With B2GP-PLYP-D3(BJ)//ωB97X-D3(BJ), we obtain for the gas-phase dissociative electron attachment e⁻ + ZnCl(dmp) → ZnCl + dmp⁻ (dmp: 3-dimethylaminopropyl) (remark: not checked against measurements) a thermochemical onset at 0 K of 3.64 eV. With PBE0-D3(BJ)//ωB97X-D3(BJ), we obtain for the gas-phase reaction Hf(CH3)2Cp2 + cyclo[OSiH2OSiH2] → Hf(OSiH2OSiH2(cyclo[CHCHCHCHCH]))(CH3)2Cp (second reactant: a molecular model of a siloxane ring of two Si; surface modeled: silica) (remark: not checked against measurements) a ΔH of reaction at 298 K of -69.3 kJ mol⁻¹. With HSE06 hybrid DFT, we obtain for a regular Si-Si bond with added H and OH near the interface of nitrided SiO2 on Si(001) (1.2 Å from interface 1 on the Si side) (remark: one site in one model) a net spin moment, q = +2 of 0.00 μB. With rev-vdW-DF2, we obtain for the reaction H2O* + O* → 2 OH* on Si-terminated IrSi(011) (axes b < a < c) (remark: not checked against measurements) a ΔE_rxn (species adsorbed separately) of -1.95 eV. With r2SCAN with spin–orbit coupling, we obtain for Y2Ni2Sn in Immm, #71 (r2SCAN-relaxed structure, a < b < c) a Sharvin conductance per unit area through the (111) plane of 0.473 ×10¹⁵ S/m². With r2SCAN + Boltzmann transport, we obtain for MnP-structured PtSi(010) with a thin TiN capping layer made by melt-quenching (layer areal density 43 atoms/nm², average of 2 samples, 134 Å² in-plane cell) (remark: this method missed its lab check on pure metals; a learned potential made the layer; so thin a layer can crystallize, which makes the result depend on the cell) a fraction of drift momentum lost in surface scattering, 1 - p (0 if specular) of 0.793, a dρ/d(1/t) per surface in the thick-film limit, averaged over transport directions of 23.09 μΩ cm nm, a one surface's contribution to (ρ − ρ_0)d in a thick film with current along [100] of 22.90 μΩ cm nm and a one surface's contribution to (ρ − ρ_0)d in a thick film with current along [001] of 23.28 μΩ cm nm. Calculations on an interstitial O2 in amorphous InGaZnO_x (In:Ga:Zn = 5:1:6) (at a void-edge site hosting molecular O2 (S = 1) at q = 0, neither O coordinated to a metal) with DD-PBE0 (remark: a learned potential made the glass; not checked against measurements, and a related check on crystals missed; one site in one model; includes a lasting rearrangement of the glass) yield a (0/2-) transition level below the conduction band of 0.92 eV and a (-/2-) double acceptor level below the conduction band of 0.72 eV. Calculations on the etch step (*Si)3SiH + Cl2(g) → (*Si)2SiHCl + *SiCl (Cl2 breaking the Si-Si back bond) on Si(111) covered by 1 ML H (one per top Si atom) (1.15 nm² surface cell) with HSE06-D3(BJ)//r2SCAN+rVV10 (remark: not checked against measurements) yield an E_ads before reaction (negative = bound) of -0.24 eV and a reaction energy from the separated reactants to the product, at the best site found of -0.78 eV. Calculations on the gas-phase reaction Cu(hfac)(vtms) → Cu(vtms) + hfac (hfac: hexafluoroacetylacetonato, vtms: vinyltrimethylsilane) with a collision-limit estimate on CCSD(T)//PBE0-D3(BJ) (remark: not checked against measurements) yield an upper bound on log10(k∞/s⁻¹) at 200 °C of -35.8, an upper bound on log10(k∞/s⁻¹) at 300 °C of -25.8 and an upper bound on log10(k∞/s⁻¹) at 400 °C of -18.7. Calculations on the gas-phase reaction SiH3(NiPr2) + NH3 → SiH3(NH2) + HNiPr2 with ωB97M(2)//PBE0-D3(BJ) (remark: not checked against measurements) yield an enthalpy change of the reaction at 298 K of -6.5 kJ mol⁻¹. With HSE06-D3(BJ) on r2SCAN+rVV10 geometries, we obtain for an antiparallel bilayer of HfSe2 sliding from AbC AcB to AbC BaC stacking (under a vertical pressure of 8 GPa, sites lettered from the bottom, anions in capitals) (remark: not checked against measurements) a change in electrostatic potential difference across the slab (vacuum above minus vacuum below) of -137.5 mV and a switchable 2D sheet polarization (half the size of the change in dipole per area normal to the plane) of 0.609 pC/m. With HSE06 hybrid DFT, we obtain for a-Al2O3/a-InGa3Zn2O8 interface with a nearby oxygen vacancy (within a-Al2O3, 3.0 Å beyond interface 1, first shell of 3 Al) (remark: one site in one model) a net spin moment, q = +2 of 0.00 μB and a shortest Al···Al separation across the vacancy, charge state +2 of 3.20 Å. With r2SCAN meta-GGA, we obtain for an O vacancy near the interface of amorphous Al2O3 on amorphous InGaZn4O7 (0.4 Å into the amorphous Al2O3 from interface 2) (remark: one site in one model; one charge is only metastable; the same calculation in HSE06 missed its lab check) a +1/0 CTL referenced to the VBM of amorphous InGaZn4O7 of 1.38 eV. Calculations on the reaction Ru(EtCp)2 → C14H17Ru* + H* (by C-H scission; Ru(EtCp)2 = bis(ethylcyclopentadienyl)ruthenium) at a full inhibitor layer of butylphosphonic acid (bound by BuPO3H2 → PC4H10O3* + ½ H2; 5.9 per nm²), less one molecule per cell, on bare Mo(110) (1.54 nm² cell, gas at 10 Pa) with transition-state theory on r2SCAN+rVV10 (remark: not checked against measurements; a structure isn't fully relaxed; from a constrained structure, not a true saddle; the final products' energy is unknown; the reference layer relaxed to a lower form; with estimated vibrations) yield a log10(net TOF / s⁻¹) at 150 °C, without competing reactions of -41.4, a log10(net TOF / s⁻¹) at 250 °C, without competing reactions of -33.8 and a log10(net TOF / s⁻¹) at 350 °C, without competing reactions of -28.6. Calculations on wurtzite AlN with 8.33% Mg and 8.33% Ti on the cation sublattice ((0001) thin film under 0% biaxial strain, one quasirandom Al40Mg4Ti4N48 supercell) with r2SCAN+rVV10 (remark: not checked against measurements) yield a lattice parameter a of 3.147 Å and a unit-cell parameter c of 4.979 Å. With r2SCAN + T-matrix and Boltzmann transport, we obtain for Ge on the Ga site in β-Ga2O3 (1 × 10²⁰ defects per cm³ on tetrahedral gallium sites, each of charge +1, excluding scattering by free electrons and holes, mean over crystal directions) (remark: this method missed its lab check on dopants that give free carriers; the defect's scattering is probably a little low) a phonon thermal conductivity at 300 K with defect-induced force-constant changes but no mass difference of 18.1 W/m·K. With DD-PBE0, we obtain for the fluorine-on-oxygen substitutional defect in InGaZnO4 (amorphous, 270 K/ps cooling) (parent site O, CN = 4: Ga 1.89 Å, Zn 2.04 Å, Zn 2.04 Å, Zn 2.10 Å, Fermi level: CBM, references: ½F2, ½O2) (remark: a learned potential made the glass; not checked against measurements; one site in one model; may include the glass's own relaxation; includes a lasting rearrangement of the glass) a formation energy of the defect in the -1 charge state of -0.25 eV. Calculations on one Hf atom in Ir(111) (substitutional site, top surface layer) with r2SCAN+rVV10 on rescaled rev-vdW-DF2 geometries (remark: the same calculation in rev-vdW-DF2 missed its lab check on pure metals) yield a substitution energy of Hf for Ir relative to bulk Hf and bulk Ir of -3.05 eV and an impurity segregation energy, E(this site) − E(same site type 4.4 Å deep) of -0.36 eV. Calculations on the reaction [CH3S]* + Mo(CO)6 → [CH3S]Mo(CO)5* + CO at a full inhibitor layer of methanethiol (bound by MeSH + OH* → CH3S* + H2O; 4.5 per nm²) on amorphous Al2O3 with 7.2 OH per nm² (1.11 nm² cell, gas at 10 Pa) with transition-state theory on r2SCAN+rVV10 (remark: not checked against measurements; one patch of a glass that a learned potential made; the slab has a lower form; with estimated vibrations) yield an Arrhenius activation energy E_a with the adsorbed state as initial state, T = 250 °C of 1.28 eV, a log10 of the prefactor of the reaction from the adsorbed state in s⁻¹ at 250 °C of 12.9, a log10 of the forward rate constant from the adsorbed state (s⁻¹) at 250 °C of 0.6, a lg(k_rev/s⁻¹), T = 250 °C of 9.6 and a base-10 logarithm of the reactive sticking coefficient, 250 °C of -10.3. With HSE06 hybrid DFT, we obtain for an O vacancy holding one H (charge 0; as H on metal; the missing O was bonded to 3 Ga; nearest metals Ga at 1.8 Å, Ga at 1.8 Å, Ga at 2.0 Å, Ga at 3.5 Å and Zn at 3.5 Å) in a-In–Ga–Zn–O with cation ratio In:Ga:Zn = 1:3:2 (remark: not checked against measurements; a learned potential made the glass; it may ionize in a larger cell) an energy above the average of the two neighbouring charge states (positive values indicate a form that is never stable) of 0.67 eV. Calculations on the gas-phase dissociation Zr(vinyl)Cl3 → Zr(vinyl)Cl2 + Cl with r2SCAN-D4//ωB97X-D3(BJ) (remark: not checked against measurements) yield a BDE at 0 K of 4.93 eV. With r2SCAN meta-GGA, we obtain for amorphous SiO2 with one OH group to six Si, containing one interstitial Ru atom (energetically preferred site of each cell, arithmetic mean over cells) (remark: not checked against measurements; the glass is a bond-switching model; inside a band) a (3+/2+) triple donor level above the valence band of -0.44 eV. With transition-state theory on optB88-vdW//r2SCAN+rVV10, we obtain for bis(ethylcyclopentadienyl)ruthenium adsorbed on a full inhibitor layer of acetylacetone (enol) (bound by Hacac → C5H7O2* + ½ H2; 2.7 per nm²), less one molecule per cell, on bare Cu(111) surface (1.48 nm² supercell) (remark: not checked against measurements; the inhibitors move aside, over an unknown barrier; with estimated vibrations) an activation energy for molecular desorption from the Arrhenius equation at 250 °C of 1.00 eV, a 150 °C rate constant for desorption as the intact molecule, as log10(k/s⁻¹) of 6.3, a 250 °C rate constant for desorption as the intact molecule, as log10(k/s⁻¹) of 8.6 and a 350 °C rate constant for desorption as the intact molecule, as log10(k/s⁻¹) of 10.1. Calculations on tetragonal P42/nmc HfO2 with Be substituting 3.12% of the cation sites and charge-compensating vacancies on 1.56% of the O sites (epitaxial constraint: polar phase (111), biaxial strain 0%, orientation of lowest energy for this phase, 1 SQS, Hf31BeO63) with HSE06 on r2SCAN+rVV10 geometries (remark: not checked against measurements; the tetragonal cell is distorted, and is tetragonal only on average) yield a computed energy band gap (counting any defect levels) of 6.15 eV. Calculations on the transition state of the gas-phase silylation WF6 + Si2Cl6 → W(SiCl3)F5 + SiCl3F (singlet path) with ωB97X-D3(BJ) yield a W-F distance (breaking bond) of 2.07 Å, a Mayer bond order of the breaking W–F bond of 0.46, a breaking Si–Si bond length of 2.53 Å, a Mayer bond order for the silicon–silicon bond being cleaved of 0.68, a bond-forming W···Si distance of 3.47 Å and a Mayer bond order of the forming W-Si bond of 0.22. With r2SCAN meta-GGA, we obtain for a complex of a B vacancy and C on the B site in BN in F-43m, #216 (charge -2, atom: N with 1 C at 1.39 Å and 2 B at 1.51 Å, 1.4 Å from the defect) a ground-state Bader charge of N of -1.74 e and a N Bader charge variation ΔQ with respect to the perfect lattice of 0.45 e. Calculations on a free-standing (001) film of 6 cation layers cut from polar orthorhombic (Pca21) HfO2 (polar axis c, with 1 × (OH⁻ added on the positive face and H⁺ added on the negative face) per 26 Å² cell) with r2SCAN+rVV10 (remark: not checked against measurements) yield an eff. coordination no., cation layer 1 from the positive-polarization side of 5.5, an eff. coordination no., cation layer 2 from the positive-polarization side of 6.8, an eff. coordination no., cation layer 3 from the positive-polarization side of 6.8, an eff. coordination no., cation layer 4 from the positive-polarization side of 6.8, an eff. coordination no., cation layer 5 from the positive-polarization side of 6.7 and an eff. coordination no., cation layer 6 from the positive-polarization side of 5.8. Calculations on the (010) 180° domain wall in orthorhombic Pca21 Hf0.5Zr0.5O2 (with the tetragonal pattern reversed and the polar layers in register, which is locally Pbca, cations ordered in planes that alternate along c, at -1% biaxial strain across the polar axis) with HSE06 on r2SCAN+rVV10 geometries (remark: not checked against measurements) yield a domain-wall energy of -30.8 mJ/m² and a domain-wall migration barrier for a one-step shift of the whole wall, with O staying in its cation tetrahedron of 450.1 mJ/m². Calculations on a vacancy of Zr in free-standing monolayer ZrNCl (β) with r2SCAN+rVV10 (remark: such values missed their lab check) yield a (0/-) acceptor level above the valence band of 1.31 eV, a (0/-) acceptor level below the conduction band of 0.88 eV, a defect level ε(0/-1) with respect to the vacuum level of -5.64 eV, a (-/2-) double acceptor level above the valence band of 1.98 eV, a (-/2-) double acceptor level below the conduction band of 0.21 eV and a defect level ε(-1/-2) with respect to the vacuum level of -4.97 eV. Calculations on the reaction [C2H5O]* + MoO2Cl2 → Cl* + [C2H5O]MoO2Cl at a full inhibitor layer of ethanol (bound by EtOH + OH* → C2H5O* + H2O; 3.4 per nm²), less one molecule per cell, on a-WO3 with 4.1 OH/nm² (W native oxide model) (1.46 nm² surface unit cell, gas-phase pressure of 10 Pa) with transition-state theory on rev-vdW-DF2//r2SCAN+rVV10 (remark: not checked against measurements; from a constrained structure, not a true saddle; one patch of a glass that a learned potential made; the true top may be higher; with estimated vibrations) yield a log10 of the forward rate constant from the adsorbed state (s⁻¹) at 400 °C of 4.9. With r2SCAN meta-GGA, we obtain for a Zn atom (bonded to 4 O; 3.69 Å from the defect) at an O vacancy holding one H (charge +1; as H on metal; the missing O was bonded to 4 Zn; nearest metals Zn at 1.7 Å, Zn at 2.1 Å, Zn at 2.7 Å, Zn at 2.7 Å and Ga at 3.2 Å) in non-crystalline Ga-Zn oxide of metal composition Ga:Zn = 1:5 (remark: such values missed their lab check; a learned potential made the glass) a nuclear quadrupole coupling constant C_Q of ⁶⁷Zn of -19.6 MHz and an asymmetry parameter of the nuclear quadrupole interaction of 0.60. With r2SCAN+rVV10, we obtain for one Ar atom in amorphous AlN (at one cell's bottleneck, in a ring of 5 Al and 5 N atoms, centred 1.68 Å from the nearest atom of the undisturbed glass, closest contact Ar to N 2.36 Å) (remark: not checked against measurements; a learned potential made the glass; bonds of the glass change; a lower path may be missing) an activation energy of permeability (peak of the lowest-barrier path across the glass, gas-phase reference) of 7.47 eV, a bottleneck energy of the easiest diffusion path through the glass, relative to the most stable site of 4.12 eV and a permeation-barrier zero-point correction ΔE_ZPE of 0.04 eV.